DFT results

| compound | symmetry | case | method | remark | result |
|---|---|---|---|---|---|
| Hf2Ti2Si3 | C2/m | - | r2SCAN | - | mass density 7.678 g cm⁻³; average distance from each atom to its closest neighbor 2.593 Å; cell length a 9.895 Å; b-axis length 3.631 Å; unit-cell parameter c 6.950 Å; β angle of the conventional unit cell 111.6 degrees |
| Mn3AsCl2Br | Pm | - | PBEsol | - | mass density 3.398 g cm⁻³; average distance from each atom to its closest neighbor 2.420 Å; cell length a 6.722 Å; b-axis length 3.834 Å; unit-cell parameter c 7.404 Å; β angle of the conventional unit cell 90.24 degrees |
| Sn2PtSe6 | P-3m1 | - | r²SCAN+rVV10 | - | mass density 6.776 g cm⁻³; average distance from each atom to its closest neighbor 2.648 Å; cell length a 3.792 Å; mean distance d_avg of the 3 nearest atoms from the Se site 2.648 Å |
| ordered Zr0.8Ti0.2N | C2/m | - | r2SCAN | - | mass density 5.870 g cm⁻³; average distance from each atom to its closest neighbor 2.114 Å; cell length a 9.798 Å; b-axis length 4.485 Å; unit-cell parameter c 6.517 Å; β angle of the conventional unit cell 107.5 degrees |
| ordered HgS0.25Te0.75 | P-43m | biaxial ε∥ = -0.75%, (001) plane | r2SCAN | - | mass density 7.667 g cm⁻³; average distance from each atom to its closest neighbor 2.702 Å; shortest S–neighbor distance in the first coordination shell 2.624 Å; largest S–ligand distance in the first coordination shell 2.624 Å; out-of-plane strain normal to (001) 1.083 % |
| YMnGe2 | Cmcm | - | PBEsol | not the ground state | mass density 6.527 g cm⁻³; average distance from each atom to its closest neighbor 2.501 Å; cell length a 4.223 Å; b-axis length 15.82 Å; unit-cell parameter c 4.403 Å; mean distance d_avg of the 5 nearest atoms from the Mn site 2.350 Å |
| Pt6Cu3AlIn2 | C2/m | - | PBEsol | - | mass density 15.26 g cm⁻³; average distance from each atom to its closest neighbor 2.654 Å; cell length a 9.292 Å; b-axis length 5.646 Å; unit-cell parameter c 6.731 Å; β angle of the conventional unit cell 94.46 degrees |
| In5MnPt6 | Immm | - | r2SCAN | - | mass density 14.41 g cm⁻³; average distance from each atom to its closest neighbor 2.779 Å; cell length a 4.492 Å; b-axis length 6.797 Å; unit-cell parameter c 13.58 Å; mean distance d_avg of the 12 nearest atoms from the In site 2.954 Å |
| NbRuFeIn | F-43m | -1.5% biaxial strain in the (001) plane | r2SCAN | - | mass density 10.18 g cm⁻³; average distance from each atom to its closest neighbor 2.684 Å; shortest In–neighbor distance in the first coordination shell 2.684 Å; largest In–ligand distance in the first coordination shell 2.684 Å; out-of-plane strain normal to (001) 1.386 % |
| GaB2N2As | Fmm2 | - | r²SCAN+rVV10 | - | mass density 4.376 g cm⁻³; average distance from each atom to its closest neighbor 1.623 Å; cell length a 6.227 Å; b-axis length 9.441 Å; unit-cell parameter c 5.016 Å; mean distance d_avg of the 2 nearest atoms from the Ga site 1.935 Å |
| PbSnSe2 | P-1 | - | r²SCAN+rVV10 | - | mass density 7.250 g cm⁻³; average distance from each atom to its closest neighbor 2.771 Å; cell length a 7.623 Å; b-axis length 7.721 Å; unit-cell parameter c 8.622 Å; mean distance d_avg of the 5 nearest atoms from the Se site 3.002 Å |
| Hg2Zn5S7 | R3m | - | r2SCAN | - | mass density 5.313 g cm⁻³; average distance from each atom to its closest neighbor 2.369 Å; cell length a 3.892 Å; unit-cell parameter c 68.09 Å; mean distance d_avg of the 4 nearest atoms from the Hg site 2.520 Å |